Calculated properties

compound; system; theory; remark; vertical ionization energy [eV]; adiabatic ionization energy [eV]; vertical electron affinity [eV]; adiabatic electron affinity [eV]; anion vertical detachment energy [eV]
gaseous Ru(acac)(cod); name: (acetylacetonato)(1,5-cyclooctadiene)ruthenium; ωB97M-V//ωB97X-D3(BJ); not checked against measurements; 6.79; 6.48; 0.91; 1.08; 1.16